Simulation summary

Task: estimate the PET-OMAD-S (machine-learned potential) result for HfO9Sr3TiZr in Amm2, orthorhombic (biaxially strained by -1.5% in the (100) plane).
Answer: volume 12.9 Å^3/atom

Task: estimate the rev-vdW-DF2 result for As2In3P in C222, orthorhombic.
Answer: total energy with respect to the I-4m2-ordered phase -0.583 meV per atom

Task: estimate the PET-OMAD-S+D3(BJ) (machine-learned potential) result for a free-standing 2D crystal of Bi2STe2 (isotropic in-plane strain of +1%).
Answer: E(ε) − E(0) 1.340 meV per atom and mean normal membrane stress (tension positive) 0.708 N/m

Task: estimate the GGA-PBEsol result for Fe3RuSn4 in R3, rhombohedral.
Answer: lattice constant a 7.116 Å, c-axis lattice parameter 8.753 Å, density 9.649 g/cm3 and mean distance to the closest neighbouring atom 2.604 Å

Q: What does GGA-PBE give for Ge6Si5Sn in P-4m2, tetragonal ([110], [001] shear strain component = +3.38%)?
A: The calculated min. direct gap is 0.286 eV.

Q: What does GGA-PBE give for L21 Fe2MnSi (uniaxial strain ε = +1% along [111])?
A: The magnetic moment per atom is 0.75 μB per atom.
When unstrained Fe2MnSi (L2_1, Fm-3m) is measured, the saturation moment per atom is 0.583 μB.

Task: estimate the GGA-PBEsol result for Nb2B in P-3m1.
Answer: enthalpy of formation -0.31 eV atom⁻¹

Task: estimate the GLLB-SC result for CaO3Ti in Amm2, orthorhombic.
Answer: CBM effective mass 0.88 m_0

Q: What does GGA-PBE give for B4LiNa7O10 in P1, triclinic (biaxially strained by +2% in the (001) plane)?
A: The lattice constant a is 6.566 Å, the lattice constant b is 6.654 Å, the c-axis lattice parameter is 6.592 Å, the density is 2.371 g/cm3, the mean distance to the closest neighbouring atom is 1.710 Å and the shortest Li–neighbor distance in the first coordination shell is 2.004 Å.

Q: What does r²SCAN give for FeB-type HfSi in Pnma, orthorhombic?
A: The near-Fermi-level density of states (DOS, window half-width ≈ 0.2 eV) is 0.210 states/eV per atom.

Task: estimate the GGA-PBEsol result for Ba3O9TaTi2 in Cmmm, orthorhombic (uniaxial strain ε = +0.5% along [001]).
Answer: volume 12.9 Å^3/atom

Q: What does PET-OMat-S (machine-learned potential) give for Ge2Pb9Sn3 in R3m, rhombohedral?
A: The enthalpy of formation is 0.23 eV atom⁻¹.